Task: estimate the DFT (PBE) result for 15R-CSi.
Answer: a-axis length 3.093 Å, c 37.96 Å, ρ 3.175 g/cc, mean nearest-neighbour distance 1.894 Å and shortest Si–X distance (X any atom) 1.893 Å
In experiments on it, a = 3.079 Å (15R) and the density is 3.21 g/cm³ (15R).

Q: What does DFT-LDA give for C3Si2Zr5 (space group R-3m, No. 166)?
A: The a-axis length is 3.280 Å, the c is 48.16 Å, the ρ is 6.090 g/cc, the mean nearest-neighbour distance is 2.379 Å, the d_min(C–first shell) is 2.246 Å and the d_max from C to its first coordination shell is 2.343 Å.

Task: estimate the DFT (PBEsol) result for CdGeP2Sb4 (space group P-6m2, No. 187) (at 3 GPa).
Answer: a-axis length 3.823 Å, c 14.07 Å, ρ 6.846 g/cc, mean nearest-neighbour distance 2.777 Å and average distance from the Sb site to its first coordination shell 2.770 Å

Task: estimate the DFT (PBE) result for Fe8Hf3Nb (space group P3m1, No. 156) (+1.6% uniaxial strain along [0001]).
Answer: a-axis length 4.885 Å, c 8.110 Å, ρ 10.65 g/cc, mean nearest-neighbour distance 2.578 Å, d_min(Hf–first shell) 2.857 Å and d_max from Hf to its first coordination shell 3.055 Å

Task: estimate the DFT (PBEsol) result for HfO8Ti3 (space group Cmmm, No. 65) (-1% biaxial strain in the (001) plane).
Answer: a-axis length 6.485 Å, b 6.526 Å, c 6.067 Å, ρ 5.822 g/cc, mean nearest-neighbour distance 1.957 Å and d_min(Ti–first shell) 1.937 Å

Task: estimate the r2SCAN meta-GGA result for Au2CoNiSn4 (space group P2/m, No. 10) (+3% biaxial strain in the (100) plane).
Answer: a-axis length 5.196 Å, b 4.245 Å, c 7.333 Å, ρ 10.13 g/cc, mean nearest-neighbour distance 2.626 Å and d_min(Au–first shell) 2.598 Å

Q: What does PBE+D3(BJ) give for Mo3S5TaTe3 (space group Pm, No. 6) (-2.4% biaxial strain in the (001) plane)?
A: The a-axis length is 5.596 Å, the b is 3.137 Å, the c is 13.18 Å, the ρ is 7.263 g/cc, the mean nearest-neighbour distance is 2.482 Å and the d_min(Ta–first shell) is 2.389 Å.

Q: What does DFT (PBE) give for LiNaNi2O4 (space group C2/m, No. 12) (-2% biaxial strain in the (001) plane)?
A: The a-axis length is 9.863 Å, the b is 2.778 Å, the c is 5.484 Å, the ρ is 4.709 g/cc, the mean nearest-neighbour distance is 1.960 Å and the d_min(Li–first shell) is 2.131 Å.

Q: What does PBE+D3(BJ) give for GaIn3Se3Te (space group P3m1, No. 156)?
A: The a-axis length is 4.045 Å, the c is 16.74 Å, the ρ is 5.451 g/cc, the mean nearest-neighbour distance is 2.655 Å, the d_min(Ga–first shell) is 2.621 Å and the d_max from Ga to its first coordination shell is 2.672 Å.

Q: What does DFT (PBEsol) give for Ru7Ta5Ti2 (space group P4/mmm, No. 123) (+0.75% biaxial strain in the (001) plane)?
A: The a-axis length is 3.067 Å, the c is 22.58 Å, the ρ is 13.35 g/cc, the mean nearest-neighbour distance is 2.678 Å, the d_min(Ta–first shell) is 2.665 Å and the d_max from Ta to its first coordination shell is 3.346 Å.

Q: What does PBE+U give for Ag8Cr2Cu3O10 (space group Cm, No. 8)?
A: The a-axis length is 8.411 Å, the b is 14.30 Å, the c is 6.249 Å and the cell angle beta (conventional cell) is 115.5 degrees.

Q: What does DFT (PBEsol) give for WSiC2 (space group P3m1)?
A: The a-axis length is 3.094 Å, the c is 11.08 Å, the ρ is 8.536 g/cc, the mean nearest-neighbour distance is 1.934 Å, the d_min(Si–first shell) is 1.885 Å and the d_max from Si to its first coordination shell is 1.927 Å.